Compound; Space group; Method; Energy above hull [meV/atom]; Cohesive energy [eV/atom]; Density [g/cm³]
VSe2; Fmm2; r2SCAN+rVV10; 10; 4.29; 5.56